Calculated properties

Ca2BiTaO6 in I4/m, at 2 GPa by LDA -> mean atomic volume 13.4 Å^3/atom
HgZn3S3Te in Cm, -1.5% strain applied along the [001] axis by PBEsol -> cell length a 14.92 Å, cell parameter along the b axis 3.979 Å, c-axis lattice parameter 6.787 Å, crystal density 5.733 g/cc, mean nearest-neighbour distance 2.402 Å, shortest S–neighbor distance in the first coordination shell 2.348 Å
ScN in P63/mmc, +1.5% biaxial strain in the (0001) plane, other dimensions held by optB88-vdW -> direction-averaged hole mass m_h (harmonic mean) 0.354 mₑ, strain-induced change in total energy 7.018 meV per atom, mean in-plane normal stress in the tension-positive convention 5.353 GPa
Al3PAs2 in P3m1 by PBE+D3(BJ) -> direction-averaged hole mass m_h (harmonic mean) 0.278 mₑ, polycrystalline shear modulus in the Voigt-Reuss-Hill approximation 42.40 GPa, VRH-averaged elastic modulus E 107.7 GPa, elastic constant C11 143.2 GPa, elastic constant C12 50.06 GPa
YAlO3 in Imma by GW (G0W0@PBE) -> computed E_g 6.37 eV
Sn2NF in Pmn21, -2% strain applied along the [100] axis by LDA -> mean atomic volume 17.3 Å^3/atom
SnSi3O8 in Pmmm, +1% equibiaxial strain in (001) by CHGNet 0.3.0 (machine-learned potential) -> mean atomic volume 9.3 Å^3/atom
InGa2As3 in P3m1 by PET-MAD-S 1.6+D3(BJ) (machine-learned potential) -> mean atomic volume 24.3 Å^3/atom
Ta2HfSi6 in C222 by PET-OMAD-S (machine-learned potential) -> K_0 164 GPa
CoAgCu2 in P2/m by PET-OMat-S (machine-learned potential) (remark: without LO-TO splitting) -> maximum zone-center phonon frequency (no LO-TO splitting) 252 cm-1
Ag2PdSn in Pm by PBE -> crystal density 10.01 g/cc, mean nearest-neighbour distance 2.855 Å, cell length a 5.224 Å, cell parameter along the b axis 4.763 Å, c-axis lattice parameter 5.879 Å, interaxial angle β in the conventional cell 90.76 °
CoNi5O6 in P-3m1, +1.2% biaxial strain in the (0001) plane by PBEsol -> mean atomic volume 8.9 Å^3/atom